We ran r²SCAN on a substrate-free layer, 1.08 nm thick, parallel to the (0001) plane of hexagonal osmium (P63/mmc) (slab of 5 atomic layers, ordered H adlayer (7.7 atoms/nm²) on the top surface) and found that its vertical distance of hydrogen above the slab's uppermost atom is 1.07 Å and its shortest H(ads)–Os interatomic distance is 1.90 Å.